Q: What does r2SCAN+rVV10 give for Pd2HfTaSe6 (P-3m1)?
A: The E_form is -0.68 eV atom⁻¹.

Task: estimate the r2SCAN result for KMn2Zn2P3 (R-3m).
Answer: E_form -0.45 eV atom⁻¹